DFT results

N2H8MoCl6 (space group No. 12) | r²SCAN+U+rVV10 | avg. Bader charge (N): -1.14 e | avg. Bader charge (H): 0.49 e | avg. Bader charge (Mo): 2.01 e | avg. Bader charge (Cl): -0.62 e